Calculated properties

formula, space group, system, theory, result
AlN, -, "pair made of Mg replacing Al and Zr replacing Al, charge -1, spin 1/2, about Cs symmetry, nucleus: Al with 4 N at 1.83 to 1.90 Å, 3.13 Å from the atom with the most spin, mean of 2 alike", PBEsol on HSE06 geometries, ²⁷Al quadrupolar coupling constant 3.49 MHz; ∫(ρ↑ − ρ↓) dV over the atom's Voronoi cell 0.009 electrons
α-Al₂O₃, R3̄c, "Ag replacing Al, charge +1, spin 1/2, about C1 symmetry, nucleus: Al with 6 O at 1.82 to 1.99 Å, 2.85 Å from the atom with the most spin", HSE, ²⁷Al quadrupolar coupling constant -2.29 MHz; η 0.36; ∫(ρ↑ − ρ↓) dV over the atom's Voronoi cell -0.003 electrons; PAW-sphere s spin population of the atom -0.001 electrons; N_p↑ − N_p↓ in the atom's PAW sphere -0.001 electrons; d-projected spin magnetization within the atom's PAW sphere -0.001 electrons
monoclinic HfO₂, P2₁/c, "pair made of Al replacing Hf and W replacing Hf, charge 0, spin 1/2, about C1 symmetry, nucleus: Al with 6 O at 1.85 to 2.18 Å, part of the defect, 3.8 Å from the atom with the most spin", r2SCAN on HSE06 geometries, ²⁷Al quadrupolar coupling constant -4.05 MHz; ∫(ρ↑ − ρ↓) dV over the atom's Voronoi cell 0.001 electrons
rutile (TiO₂), -, "pair made of Al replacing Ti and H at an interstitial site, charge +1, spin 1/2, about C1 symmetry, nucleus: Al with 6 O at 1.87 to 1.96 Å, part of the defect, 1.94 Å from the atom with the most spin", PBEsol on HSE06 geometries, ²⁷Al quadrupolar coupling constant -2.67 MHz; ∫(ρ↑ − ρ↓) dV over the atom's Voronoi cell -0.004 electrons